Simulation summary

formula; space group; method; remark; ΔH_mix relative to Zn2As2O7 (C2/c) and Cd2As2O7 (C2/c) [meV per atom]
ZnCd3As4O14; C2; MACE-MPA-0 (machine-learned potential); doubtful: the cell and its end members may not have kept one structure; 3.353